- In2BiSe in R-3m, No. 166: r²SCAN+rVV10 B_0 55 GPa
- PbInO2 (01-12) surface in R-3m, No. 166: LDA work function Φ 4.46 eV
- SrMg3Zn12Se16 in I-4m2, No. 119: r²SCANh computed band gap with SOC 2.50 eV, crystallographic density D_x 4.72 g cm⁻³, decomposition energy ΔE_d (compound minus competing phases) 60 meV per atom
- AgPd2F5 in C2/m: HSE06 computed E_g^dir 2.36 eV